First-principles data

At the DFT-r2SCAN level, Ti5Mn4Sn (P4/mmm) shows a density of states at the Fermi energy including spin-orbit interaction of 0.93 per eV per atom.
According to DFT-r2SCAN, Mg3Ru2RhSn3 (P-62m) has a density of states at the Fermi energy including spin-orbit interaction of 0.48 per eV per atom.
At the DFT-r2SCAN level, Pd4Au4Zn (I4/mmm) shows a density of states at the Fermi energy including spin-orbit interaction of 0.35 per eV per atom.
According to DFT-r2SCAN, PrCoSb2 (P4/nmm) (remark: 4f levels left out) has a density of states at the Fermi energy including spin-orbit interaction of 0.40 per eV per atom.
According to DFT-r2SCAN, HfPt6Ga (P4/mmm) has a density of states at the Fermi energy including spin-orbit interaction of 0.48 per eV per atom.
According to DFT-r2SCAN, Hf2WZn (P4/mmm) has a density of states at the Fermi energy including spin-orbit interaction of 0.74 per eV per atom and a SOC-corrected cohesive energy of 5.37 eV atom⁻¹.
At the r2SCAN+rVV10 level, Y6AlTe5 (C2/m) shows a density of states at the Fermi energy including spin-orbit interaction of 0.44 per eV per atom.
At the DFT-r2SCAN level, V2W5Cr (Pbam) shows a density of states at the Fermi energy including spin-orbit interaction of 0.38 per eV per atom and a SOC-corrected cohesive energy of 6.35 eV atom⁻¹.
At the DFT-r2SCAN level, ZrIrSn (P-62m) shows a density of states at the Fermi energy including spin-orbit interaction of 0.15 per eV per atom.
At the DFT-r2SCAN level, HfPd4Zn2Ga (P4/mmm) shows a density of states at the Fermi energy including spin-orbit interaction of 0.45 per eV per atom.
At the DFT-r2SCAN level, Ni12InSn3 (P4/mmm) shows a density of states at the Fermi energy including spin-orbit interaction of 0.62 per eV per atom.
According to DFT-r2SCAN, AgAu5Sn6 (C2/m) has a density of states at the Fermi energy including spin-orbit interaction of 0.38 per eV per atom.
At the DFT-r2SCAN level, NiIr4 (R-3m) shows a density of states at the Fermi energy including spin-orbit interaction of 1.01 per eV per atom and a SOC-corrected cohesive energy of 6.01 eV atom⁻¹.
According to DFT-r2SCAN, Ti2WGa2 (P4/mbm) has a density of states at the Fermi energy including spin-orbit interaction of 0.57 per eV per atom.
At the DFT-r2SCAN level, Y3Pd2Pt (P2_1/m) shows a density of states at the Fermi energy including spin-orbit interaction of 0.60 per eV per atom.
According to r2SCAN+rVV10, Y3Sb2Te (P-3m1) has a density of states at the Fermi energy including spin-orbit interaction of 0.28 per eV per atom.
According to DFT-r2SCAN, Sr2Ag3Sn (Pmc21) has a density of states at the Fermi energy including spin-orbit interaction of 0.61 per eV per atom.
At the DFT-r2SCAN level, Ta2V4Ga3C3 (C2/c) shows a density of states at the Fermi energy including spin-orbit interaction of 0.55 per eV per atom.
At the DFT-r2SCAN level, La7Sn (Fm-3m) shows a density of states at the Fermi energy including spin-orbit interaction of 1.22 per eV per atom.
According to DFT-r2SCAN, Hf4FeNiP2 (Pm) has a density of states at the Fermi energy including spin-orbit interaction of 0.54 per eV per atom and a SOC-corrected cohesive energy of 5.91 eV atom⁻¹.
At the DFT-r2SCAN level, La3Tl2Sn5 (Cmmm) shows a density of states at the Fermi energy including spin-orbit interaction of 0.57 per eV per atom.
At the DFT-r2SCAN level, MgHfRh2 (P4/mmm) shows a density of states at the Fermi energy including spin-orbit interaction of 0.26 per eV per atom and a SOC-corrected cohesive energy of 5.45 eV atom⁻¹.
According to DFT-r2SCAN, ScAgSn (P6_3mc) has a density of states at the Fermi energy including spin-orbit interaction of 0.17 per eV per atom.
At the DFT-r2SCAN level, VW2Cr3 (P4/mmm) shows a density of states at the Fermi energy including spin-orbit interaction of 0.35 per eV per atom and a SOC-corrected cohesive energy of 4.96 eV atom⁻¹.